DFT results

Formula & Case & Theory & Remark & ⁷¹Ga NMR quadrupolar coupling parameter C_Q [MHz] \\
\hline
a-InGaZnO$_{4}$ at a low density of 5.24 g/cm³ & Ga atom (bonded to 4 O; 2.79 Å from the defect) at an O vacancy holding one H (charge -1; as H on metal; the missing O was bonded to 2 In and 1 Zn; nearest metals In at 1.6 Å, In at 1.8 Å, Zn at 2.2 Å, Zn at 2.6 Å and In at 3.4 Å) & LAK on r²SCAN geometries & such values missed their lab check; a learned potential made the glass; metals trap two of the electrons, and in HSE06 such forms are almost never as stable as charge +1 & 20.6 \\